Calculated properties

Q: What does rev-vdW-DF2 give for the reaction Rh(acac)(cod)* → Rh(cod)* + acac* on Rh(211) precovered with 1.1 acac per nm² (1.78 nm² cell, acac: acetylacetonate, cod: 1,5-cyclooctadiene) (remark: the barrier may be far too high, as the path may not begin at the reactant's lowest pose)?
A: The Rh-O separation at the saddle point for the dissociating bond is 2.94 Å, the magnitude of the imaginary vibrational wavenumber at the saddle point, slab kept rigid is 37 cm^-1, the transition-state net Bader charge of the adsorbate is -0.31 e and the ZPE(TS) − ZPE(reactant state) is 0.04 eV.